First-principles data

We ran r2SCAN on ZnSnSi2O6 (C2/c) and found that its hole eff. mass (3° from c) is 2.1 m0, its hole effective mass at 3 degrees from the direction perpendicular to the bc plane is 19 m0 and its hole eff. mass (b direction) is 22 m0.

When tetragonal francium niobium fluoride (FrNbF6) (P42/mcm) is calculated with r2SCAN, the valence-band hole effective mass within the ab plane is 16 m0 and the c-axis hole effective mass is 5.7 m0.

When triclinic rubidium hydrogen selenate (P1) is calculated with r2SCAN, the hole effective mass mh* at 24° to the [110] axis is 37 m0.

We ran r2SCAN on monoclinic FLi4O4V (Cc) and found that its c-axis hole effective mass is 6.3 m0, its hole eff. mass (b direction) is 11 m0 and its hole mass along the a-axis is 17 m0.

We ran r2SCAN on orthorhombic gadolinium titanate (Cmc21) and found that its hole mass along the a-axis is 2.2 m0, its c-axis hole effective mass is 7.2 m0 and its hole eff. mass (b direction) is 16 m0.

We ran r2SCAN on rhombohedral sodium calcium osmium oxide (NaCa3OsO6) (R-3c) and found that its valence-band hole effective mass within the ab plane is 5.6 m0 and its c-axis hole effective mass is 8.3 m0.

When rhombohedral rubidium potassium beryllium arsenide (Rb2K2BeAs2) (R-3m) is calculated with r2SCAN+rVV10, the valence-band hole effective mass within the ab plane is 2.6 m0 and the c-axis hole effective mass is 2.9 m0.

When monoclinic Cl2F2Na2Ni (C2/m) is calculated with r2SCAN+U, the hole eff. mass (b direction) is 0.55 m0, the hole effective mass mh* at 7° to the [10−1] axis is 6.1 m0 and the hole effective mass at 28° from the normal to the ab plane is 12 m0.

We ran r2SCAN on triclinic Cu4NiS7Si2 (P1) and found that its hole eff. mass (44° from c) is 0.37 m0, its mh* (12° from b*) is 0.99 m0 and its hole mass 45° off the a-axis is 7.0 m0.

We ran r2SCAN on tetragonal copper(I) selenide (P43212) and found that its valence-band hole effective mass within the ab plane is 1.2 m0 and its c-axis hole effective mass is 1.4 m0. Measurements on Cu2Se (phase not stated) find a hole mass of 0.5 m_e (300 K, approximate). Measurements on Cu2Se (α, Fm-3m) find a hole mass of 0.5 m_e.

We ran r2SCAN+rVV10 on Tl2AsOF5 (I4mm) and found that its valence-band hole effective mass within the ab plane is 1.0 m0 and its c-axis hole effective mass is 11 m0.

We ran r2SCAN on NaCuPS4 (I4/mcm) and found that its valence-band hole effective mass within the ab plane is 1.5 m0 and its c-axis hole effective mass is 0.39 m0.

When monoclinic F4KOV (P21/c) is calculated with r2SCAN, the hole eff. mass (2° from c) is 6.2 m0, the hole eff. mass (b direction) is 14 m0 and the hole effective mass at 2 degrees from the direction perpendicular to the bc plane is 31 m0.

When rhombohedral silver scandium sulfide (AgScS2) (R3m) is calculated with r2SCAN, the valence-band hole effective mass within the ab plane is 1.5 m0 and the c-axis hole effective mass is 0.49 m0.

When C6H4BrNO3 (P21/c) is calculated with r2SCAN+rVV10, the hole effective mass mh* at 17° to the [101] axis is 0.58 m0, the hole eff. mass (b direction) is 4.6 m0 and the hole effective mass mh* at 2° to the [10−1] axis is 9.8 m0.

When tetragonal rubidium indium bromide (Rb3InBr4) (I4/mmm) is calculated with r2SCAN+rVV10, the valence-band hole effective mass within the ab plane is 0.36 m0 and the c-axis hole effective mass is 12 m0.